Within r²SCAN-L, HgZnCd2Te4 (Pmm2) (remark: doubtful: it includes the strain energy of another functional's geometry) is found to have an energy relative to the composition-weighted average of HgZn3Te4 and HgCd3Te4 in their Pmm2 forms of 4.785 meV atom⁻¹.